DFT results

crystal	space group	method	remark	formation energy from the elements [eV atom⁻¹]
GeSi3	Pmn21	PBEsol	-	0.01
GaIn4BP3As3	Cm	r2SCAN+D4	doubtful: it includes the strain energy of another functional's geometry	-0.25
SiGe3C2O2S2	P1	PBE	-	-0.33
Ga2AlInO6	R3	PBEsol	-	-2.11
Ruddlesden-Popper SnBa2O4	-	vdW-DF-cx	-	-2.60
GeSn5N8	Pm	PET-OMat-S+D3(BJ) (machine-learned potential)	-	0.12
Nb3TaS8	P-3m1	r²SCAN	doubtful: it includes the strain energy of another functional's geometry	-1.15
Al2CuCo	P4/mmm	LDA	doubtful: it includes the strain energy of another functional's geometry	-0.44
In2Al2As3Sb	Pmm2	r²SCAN	-	-0.41
InSc5N6	C2/m	PET-OMat-S (machine-learned potential)	-	-1.58
Ti4C2TeSe3	Amm2	rev-vdW-DF2	-	-0.65
NbSi3C4	P3m1	PW91	doubtful: it includes the strain energy of another functional's geometry	-0.07